Simulation summary

Crystal	Symmetry	Case	Functional	Remark	Result
clean NiSi(010) (Pnma setting, b the shortest axis)	-	surface Si atom (bonded to 4 Ni and Si, and to N of the adsorbate; 0.1 Å above the adsorbate-free surface's top heavy atom; one of 2 alike) beside intact adsorbed ZrCp(NMe2)3, coverage = 0.44/nm2	PBEsol ΔSCF on r2SCAN+rVV10 geometries	its lab check passed, but had no case like this; the thin slab distorts; the surface is metastable, as it has a lower form; partly dissociated, with a bond stretched by over 18%	core-level Si 2p3/2 binding energy (from the Fermi level, calibrated to one measured line) 99.89 eV; core-level Si 2p3/2 binding-energy shift (relative to the substrate's own line) 0.13 eV
interstitial H near the interface of Si3N4 on GaN(1-100)	-	3.4 Å into the amorphous Si3N4 from interface 2, bonded to 1 N at charge +1, bonded to 1 Si at charge -1	DFT-r2SCAN	one site in one model; one charge is only metastable; not converged with the cell's size; the same calculation in HSE06 missed its lab check	transition level above valence band of GaN (+1/-1) 3.08 eV
Ge (germanium)	-	Bi–vacancy pair (V(Ge)–Bi(Ge)), at the measured lattice, charge 0, spin 1/2, about Cs symmetry, nucleus: Ge with 4 Ge at 2.45 to 2.48 Å, 2.48 Å from the atom with the most spin, mean of 2 alike	PBEsol on HSE06 geometries	probably depends on the cell's size; sensitive to the k-mesh	net spin on the atom (in its Voronoi cell) 0.037 electrons
wurtzite AlN	P63mc	Sc on Al's site next to a vacancy of N, charge -1, spin 1, about Cs symmetry, nucleus: Al with 4 N at 1.89 to 1.90 Å, 4.84 Å from the atom with the most spin	DFT-HSE06	the isotropic part lacks core polarization	principal ²⁷Al hyperfine value (smallest in size) 7.21 MHz; principal ²⁷Al hyperfine value (middle in size) 7.30 MHz; principal ²⁷Al hyperfine value (largest in size) 9.37 MHz
interstitial Ge in amorphous Ti47N33O20	-	initial guess: largest voids, structure relaxed, mean across sites	DFT-r2SCAN	this method missed its lab check; a learned potential made the glass; other atoms move most in some hops; single hops understate the barrier to diffusion	barrier of the easiest single hop 1.42 eV; solution energy at the easiest hop's saddle (against bulk Ge) 2.98 eV
(0001) face of β-Si3N4 bearing 6.0 NH2 and 6.0 NH per 100 Å²	-	reaction Ta-N-H* + Ti(NMe2)4 → Ta-N-Ti(NMe2)3* + HNMe2 (next cycle's ligand exchange; following N-H* + TaCl5 → N-TaCl4* + HCl and then N-TaCl4* + NH3 → N-TaCl3(NH2)* + HCl and then N-TaCl3(NH2)* + NH3 → N-TaCl2(NH2)2* + HCl and then N-TaCl2(NH2)2* + NH3 → N-TaCl(NH2)3* + HCl and then N-TaCl(NH2)3* + NH3 → N-Ta(NH2)4* + HCl; the grafted Ta is bonded to one NH of the surface), A_cell = 1.50 nm²	HSE06-D3(BJ)//r2SCAN+rVV10	not checked against measurements	adsorption energy before reaction (negative if bound) -0.86 eV; reaction energy (from the separated reactants to the separated products, at the best site found) -0.75 eV
an O vacancy with added H near the interface of SiO2 on Si0.75Ge0.25(001) strained to Si	-	0.3 Å into the Si0.75Ge0.25 from interface 1	DFT-HSE06	one site in one model; not checked against measurements	binding energy (positive if bound) relative to interstitial H 8.3 Å into the Si0.75Ge0.25 (Fermi level at the VBM of Si0.75Ge0.25) 1.08 eV; binding energy (positive if bound) relative to interstitial H 8.3 Å into the Si0.75Ge0.25 (Fermi level at mid-gap of Si0.75Ge0.25) 1.08 eV; binding energy (positive if bound) relative to interstitial H 8.3 Å into the Si0.75Ge0.25 (Fermi level at the CBM of Si0.75Ge0.25) 0.77 eV
reaction Ru(C6H6)(chd)* → Ru(cyclo[CH2CHCHCHCHCH])(C6H6)* + H* on Ru(10-15) precovered with 5.9 CO per nm²	-	1.69 nm² cell, chd: 1,3-cyclohexadiene	rev-vdW-DF2	this method missed its lab check on clean surfaces' barriers; the clean surface's value is doubtful	energy of the transition state less that on the clean surface, both relative to the gas 0.22 eV
hydroxylated α-Al2O3(0001), with 15.3 bridging OH per nm²	-	Co atom (in a molecule with no bond to the surface; bonded to 7 C) of intact adsorbed CoCp(CO)2, coverage 0.73 per nm²	r2SCAN on r2SCAN+rVV10 geometries	-	Bader charge of Co (ground state) 0.57 e; Bader charge of Co (with the core hole, counting its charge) 0.48 e; adsorbate's gain of Bader electrons with the core hole (which overstates the charge transfer) 0.08
aqueous Ga-O scission with H3PO4 as the etching species (GaCl2(H2O)-OGa(OH)2(H2O) cluster for Ga2O3)	-	plus 3 explicit H2O, etchant conc. 1 M, route beginning with attachment of the incoming group to the metal	LC-ωPBE-D3(BJ)/SMD//B3LYP-D4	this method missed its lab check; includes the metal's uptake of water; the metal may hold too few waters; forms with a further bridge, which can be much lower, were left out	Gibbs energy of the reactant complex relative to the separated reactants (25 °C) -9.8 kJ/mol; Gibbs energy of the first transition state relative to the separated reactants (Ga-O forms, 25 °C) 9.5 kJ/mol; Gibbs energy of the second transition state relative to the separated reactants (Ga-O breaks, 25 °C) 5.1 kJ/mol; Gibbs energy of the product complex relative to the separated reactants (25 °C) -24.3 kJ/mol
rutile titanium(IV) oxide	P4_2/mnm	Mn incorporated on the Ti sublattice (Mn(Ti)), charge -2, spin 5/2, about D2h symmetry, nucleus: O with 2 Ti at 1.86 to 1.87 Å and 1 Mn at 2.07 Å, 2.07 Å from the atom with the most spin, mean of 2 alike	DD-PBE0 on HSE06 geometries	-	isotropic ¹⁷O hyperfine coupling a -7.09 MHz; axial ¹⁷O hyperfine coupling b (A∥ = a + 2b) -0.23 MHz; quadrupole coupling eQVzz/h of ¹⁷O -1.65 MHz; net spin on the atom (in its Voronoi cell) 0.023 electrons
Al3Ta(110) surface reaction TaCl5* → TaCl4* + Cl* (Al-terminated slab, 17.2 at./nm² of preadsorbed Al)	-	slab cell with a surface area of 1.4 nm²	rev-vdW-DF2	this method missed its lab check on clean surfaces' barriers; no saddle was found on the path	energy of the proposed path's top relative to the gas-phase reactant -0.88 eV; energy of the proposed path's top less that on the clean surface, both relative to the gas 1.13 eV
hydroxylated α-cristobalite SiO2(101) (single silanols, 4.9 OH/nm²)	-	band of the O-H stretch of OH bonded to Hf (the 2nd highest in wavenumber of 3 such; one mode per cell) at the reacting site after the step O-HfCl(OH)2* + H2O → O-Hf(OH)3* + HCl (earlier: HfCl4 binds at O-H and loses Cl as HCl, then H2O replaces the grafted group's Cl with OH, releasing HCl (twice)), 1.6 nm² per periodic cell	DFT-PBEsol	such values missed their lab check in r2SCAN+rVV10; the product may have lower forms	harmonic wavenumber 3752 cm-1
wurtzite beryllium monoxide	-	H–F defect pair (H(i)–F(O)), charge 0, Cs symmetry, local vibrational mode: the 3rd highest of 3, a bend or wag of H across its bonds to Be and Be	DFT-r2SCAN	-	harmonic wavenumber 1264 cm-1
gas-phase silyl group transfer between RuOF4 and SiHCl3 producing RuO(SiCl3)F3 and HF	-	-	PBE0-D3(BJ)//ωB97X-D3(BJ)	not checked against measurements	activation enthalpy at 298 K (from separated reactants, singlet path) 126.2 kJ/mol
interstitial K in amorphous ZnSnO3	-	charge q = +1, EF − E_VBM = Eg/2, mean of the per-cell minimum-energy sites	PBEsol on r2SCAN geometries	not checked against measurements; a learned potential made the glass	solution energy (against bulk K) -2.17 eV; solution energy (against a free K atom) -3.10 eV
aqueous conversion of [Ag(NO3)2(H2O)2]⁻ (roughly seesaw, singlet, ligand bound by 2 O) to [Ag(NO3)2(H2O)]⁻ (seesaw, singlet, ligand bound by 3 O)	-	balanced by liquid water; ligand, in any protonation state: nitrate	ωB97M-V/SMD//B3LYP-D4 with no outer waters	not checked against measurements	standard Gibbs energy change at 25 °C -10.8 kJ/mol
a-InZnO (In:Zn = 1:1)	-	Zn atom (neighbours O at 1.88, 1.90 and 1.95 Å; nearest metal In at 3.02 Å; 4.5 Å from the defect) at an O vacancy holding one H (charge 0; as H on metal; the missing O was bonded to 3 In; nearest metals In at 2.0 Å, In at 2.3 Å, Zn at 2.8 Å, In at 2.8 Å and Zn at 3.2 Å)	DFT-r2SCAN	not checked against measurements; a learned potential made the glass; it may ionize in a larger cell; the isotropic part lacks core polarization; this form is never the stable one in HSE06	isotropic ⁶⁷Zn hyperfine coupling 35.3 MHz; principal ⁶⁷Zn hyperfine value (smallest in size) 28.6 MHz; principal ⁶⁷Zn hyperfine value (middle in size) 31.8 MHz; principal ⁶⁷Zn hyperfine value (largest in size) 45.6 MHz
decomposition of chemisorbed or physisorbed SiH2N(CH3)2 to surface-bound SiHN(CH3)2 and H on Co/Si-terminated CoSi2(110)	-	-	harmonic transition-state theory on RPBE//rev-vdW-DF2	-	log10 of the backward rate constant in s⁻¹ (300 °C, per site at unit coverages) 8.6
InAl3As4	P-43m	Cu on In's site, an ordered alloy	r2SCAN with HSE06 band edges	a charge may not be stable; this method missed its lab check	highest stable charge 1 e
acac adsorbed on Ir(100)	-	acac: acetylacetonate	rev-vdW-DF2	-	net Bader charge on the adsorbate -0.69 e; work function change on adsorption (one adsorbate per 1.19 nm²) -0.70 eV; highest harmonic wavenumber of the adsorbate 3072 cm-1
single Ti adatom on clean InP(110)	-	-	transition-state theory on r2SCAN+rVV10	this method missed its lab check on barriers; the adatom is metastable, as it's lower once it enters or rearranges the surface; it lies within the top layers, so is no ordinary adatom; assumes that the spin changes freely along the path	rate per path of hopping in the second easiest direction (25 °C) 2.1e-18 s⁻¹; rate per path of hopping in the second easiest direction (100 °C) 3.2e-12 s⁻¹; rate per path of hopping in the second easiest direction (250 °C) 3.7e-05 s⁻¹; rate per path of hopping in the second easiest direction (400 °C) 0.31 s⁻¹
CdTe (cadmium(II) telluride)	F-43m	under equibiaxial tensile strain in the (111) plane, relaxed along the normal	DFT-PBEsol	not checked against measurements; in r2SCAN an instability sets in before the peak	ideal biaxial strength (first peak of the true stress) 6.87 GPa; engineering biaxial strain at the peak stress 20 %
W (wolfram)	Pm-3n	vacancy-trapped sulfur, lowest-energy W site, S coordinated by 8 W	RPBE on rescaled r2SCAN geometries	not checked against measurements	binding energy of interstitial S to the vacancy (positive if they attract, without zero-point energy) 5.27 eV; binding energy of interstitial S to the vacancy (positive if they attract, with zero-point energy from r2SCAN) 5.31 eV